Simulation summary

Q: What does PBE give for Ti1 Zn2 (space group P6₃/mmc, No. 194) (using the TiMn₂ cell parameters) (remark: doubtful)?
A: The magnetic moment is 0.4 μB/atom.

Task: estimate the PBE result for O6 Sc1 Y3 (space group Cm, No. 8).
Answer: formation energy -3.5 eV/atom

Q: What does PBE give for Ga1 Sb1 Te3 (space group Immm, No. 71)?
A: The volume is 30 Å³/atom.

Q: What does PET-OMat-S (machine-learned potential) give for TiCo2Al2 (space group I4/mmm) (+2% biaxial strain in the (001) plane)?
A: The volume is 14 Å³/atom.

Q: What does PBE give for InHgAsS3 (space group Cc) (remark: doubtful)?
A: The calculated band gap is 0.9 eV.

Q: What does rVV10 give for As2 Cd1 K2 Zn1 (space group P6̄m2, No. 187)?
A: The volume is 29 Å³/atom.

Task: estimate the LDA result for ScInN2 (space group C2/m) (+1.6% uniaxial strain along [001]).
Answer: hole mass (harmonic mean over directions) 0.519 m_e

Q: What does PBEsol give for Fe2CoNi2 (space group R-3m) (-1.5% biaxial strain in the (0001) plane)?
A: The strain normal to the (0001) plane is 0.738 %.

Q: What does PBEsol give for InAl3PAs3 (space group Pm) (-2.4% uniaxial strain along [001], other dimensions held)?
A: The electron effective mass is 0.27 m_e.

Q: What does PBEsol give for ordered Ge₀.₈₇₅Si₀.₁₂₅ (space group P3m1, No. 156)?
A: The volume is 23 Å³/atom.

Q: What does SCAN give for wurtzite AlSb (space group P63mc)?
A: The elastic constant C33 is 119.4 GPa, the elastic constant C44 is 25.79 GPa, the Poisson's ratio (Hill average) is 0.262, the Vickers hardness (empirical estimate) is 4.814 GPa, the longitudinal speed of sound in a polycrystal is 4.848 km/s and the transverse speed of sound in a polycrystal is 2.755 km/s.
In experiments on AlSb (F-43m), the longitudinal speed of sound is 4.85 km/s (298 K) and the transverse speed of sound is 2.84 km/s. In experiments on AlSb (zinc blende, F-43m), the microindentation hardness is 400 kgf/mm² (20 g load, PMT-3 microhardness tester). In experiments on AlSb (zincblende, F-43m), the Poisson's ratio is 0.33.

Q: What does PET-OMat-S (machine-learned potential) give for C2 Cu1 Fe7 (space group P4/mmm, No. 123)?
A: The volume is 11 Å³/atom.